r²SCAN predicts that a P atom occupying a Ga site (PGa) in GaO glass (atomic ratio Ga:O = 40:60) (averaged over sites) (remark: the same calculation in HSE06 failed its lab check; a learned potential made the glass) has a (0/−1) thermodynamic transition level above the valence band edge of 3.81 eV and a (+2/0) thermodynamic transition level above the valence band edge of 2.60 eV.

HSE gives As–Sb–Te glass (40 at.% As, 15 at.% Sb and 45 at.% Te) (remark: a learned potential made the glass) a computed energy gap excluding band tails of 1.321 eV.

r²SCAN+rVV10 predicts that Si$_{0.311}$C$_{0.27}$N$_{0.419}$:H glass (26 at.% H, 2.621 g/cm3) (remark: a learned potential made the glass) has a pressure in the simulation cell of 3.9 GPa.

r²SCAN gives silicon aluminum titanium oxide glass (Al/(Si+Al+Ti) = 0.27, Ti/(Si+Al+Ti) = 0.07) (remark: a learned potential made the glass) an energy of formation (E$_{form}$) of -2.969 eV/atom.

HSE gives a C atom occupying an Al site (CAl) in AlO glass (atomic ratio Al:O = 40:60) (remark: this method failed its lab check; a learned potential made the glass) a std. dev. of the +1/0 charge transition level (above VBM, over sites) of 0.50 eV, a std. dev. of the 0/-1 charge transition level (above VBM, over sites) of 0.84 eV and a std. dev. of the +1/-1 charge transition level (above VBM, over sites) of 0.62 eV.

r²SCAN+rVV10 gives Hf-Si-O glass (cation ratio Hf:Si = 82:18) (remark: a learned potential made the glass) a mass density (ρ) of 8.19 g/cc.

r²SCAN+rVV10 gives amorphous Zn65Mg21Ga7W7 oxide (remark: a learned potential made the glass) an ε$_∞$ of 3.90 and a zero-frequency dielectric constant of 12.9.

r²SCAN+rVV10 predicts that tin zinc magnesium oxide glass (Zn/(Sn+Zn+Mg) = 0.27, Mg/(Sn+Zn+Mg) = 0.16) (remark: a learned potential made the glass) has an ε$_∞$ of 4.04 and a zero-frequency dielectric constant of 13.6.